Ba2IF3 [#164] by r²SCAN → theoretical spin-orbit-corrected direct band-gap energy 5.15 eV
Cs2RbTlO3 [#12] by r2SCAN+rVV10 → theoretical spin-orbit-corrected direct band-gap energy 2.15 eV
RaLaBr5 [#15] by r2SCAN+rVV10 → theoretical spin-orbit-corrected direct band-gap energy 3.48 eV
Rb2BeI4 [#11] by r2SCAN+rVV10 → theoretical spin-orbit-corrected direct band-gap energy 4.20 eV
RhGeTe [#4] by r²SCAN → theoretical spin-orbit-corrected direct band-gap energy 0.34 eV
MgSnI4 [#12] by r2SCAN+rVV10 → theoretical spin-orbit-corrected direct band-gap energy 2.32 eV
Ra(OH)Br·2H2O [#129] by r2SCAN+rVV10 → theoretical spin-orbit-corrected direct band-gap energy 5.20 eV
Zn2PtO4 [#95] by r²SCAN → theoretical spin-orbit-corrected direct band-gap energy 2.15 eV
Tl2ThI2Br4 [#12] by r2SCAN+rVV10 → theoretical spin-orbit-corrected direct band-gap energy 3.37 eV
Tl2ZnSiTe4 [I-42m] by r2SCAN+rVV10 → theoretical spin-orbit-corrected direct band-gap energy 0.55 eV
Sr2BiInTe5 [Cmc21] by r2SCAN+rVV10 → theoretical spin-orbit-corrected direct band-gap energy 0.93 eV
Cs2Rb3InI6 [#12] by r2SCAN+rVV10 → theoretical spin-orbit-corrected direct band-gap energy 3.68 eV
Bi3TiNbO9 [#4] by r²SCAN → theoretical spin-orbit-corrected direct band-gap energy 2.88 eV; vs experimental value: Bi3TiNbO9 (Cmc21): band gap = 3.1 eV (undoped)
RbTaCl6 [#166] by r2SCAN+rVV10 → theoretical spin-orbit-corrected direct band-gap energy 2.83 eV
Cu2C3N3H3I2 [Cmc21] by r²SCAN → theoretical spin-orbit-corrected direct band-gap energy 1.02 eV
MgSbSe2Br [#12] by r2SCAN+rVV10 → theoretical spin-orbit-corrected direct band-gap energy 1.92 eV
Li4Ca3Sn2N6 [C2/m] by r²SCAN → theoretical spin-orbit-corrected direct band-gap energy 1.82 eV
CsNa2SbCl6 [#146] by r2SCAN+rVV10 → theoretical spin-orbit-corrected direct band-gap energy 3.69 eV
Cu2HfTe2Se [#12] by r²SCAN → theoretical spin-orbit-corrected direct band-gap energy 0.32 eV
SnGeI4 [P2/m] by r2SCAN+rVV10 → theoretical spin-orbit-corrected direct band-gap energy 1.88 eV
TlPaGeO5 [#15] by r²SCAN → theoretical spin-orbit-corrected direct band-gap energy 2.76 eV
TlHg2InF8 [P-1] by r²SCAN → theoretical spin-orbit-corrected direct band-gap energy 2.57 eV
Ra3In2O5Br2 [#139] by r²SCAN → theoretical spin-orbit-corrected direct band-gap energy 2.04 eV
GeIBr [#156] by r2SCAN+rVV10 → theoretical spin-orbit-corrected direct band-gap energy 2.26 eV
C28H26Cl6N4Pt [#2] by r2SCAN+rVV10 → theoretical spin-orbit-corrected direct band-gap energy 2.41 eV
Ba2BiI [R-3m] by r2SCAN+rVV10 → theoretical spin-orbit-corrected direct band-gap energy 0.80 eV
CdPtUO6 [#163] by r²SCAN → theoretical spin-orbit-corrected direct band-gap energy 1.20 eV
Sn(CH3)2(SCN)2 [Pmmn] by r2SCAN+rVV10 → theoretical spin-orbit-corrected direct band-gap energy 4.18 eV
Ca8Bi5I [#82] by r2SCAN+rVV10 → theoretical spin-orbit-corrected direct band-gap energy 0.86 eV
NaPb2AcSe4 [#139] by r2SCAN+rVV10 → theoretical spin-orbit-corrected direct band-gap energy 0.34 eV
Cs3RbAu2Sb2 [#6] by r2SCAN+rVV10 → theoretical spin-orbit-corrected direct band-gap energy 1.28 eV
SrAgBiF6 [#102] by r²SCAN → theoretical spin-orbit-corrected direct band-gap energy 3.22 eV